When SiC₂ (P3̄m1) (biaxial ε∥ = +0.5%, (0001) plane) is calculated with PET-OMAD-S (machine-learned potential) (remark: without LO-TO splitting), the highest Γ-point phonon frequency is 1146 cm-1.

We ran DFT-PBE on an ultrathin sheet of WMoSe₄ (remark: without LO-TO splitting) and found that its highest Γ-point phonon frequency is 331 cm-1.